{"compound": "β-Si3N4(0001) surface with 6.0 NH2 and 6.0 NH groups per nm²", "system": "surface N atom (bonded to H and Si, and to V of the adsorbate; donating an H bond to N; level with the adsorbate-free surface's top heavy atom) beside the adsorbed product of the step N-H* + VOCl3 → N-VOCl2* + HCl, adsorbate coverage of 0.67 per nm²", "method": "PBEsol ΔSCF on r2SCAN+rVV10 geometries", "remark": "its lab check passed, but had no case like this; the product may have lower forms; less sure, as electrons probably drifted into a level that the hole pulls down", "core-level N 1s binding energy (from the vacuum level of the adsorbate-free surface, calibrated to one measured line) [eV]": 401.68, "core-level N 1s binding-energy shift (relative to the substrate's own line) [eV]": 1.13}